compound, space group, case, theory, substitution energy [eV]
Ag5Pd, Cmmm, "cobalt atom occupying a palladium lattice site, 1-in-6 replacement", SevenNet-l3i5 (machine-learned potential), 1.64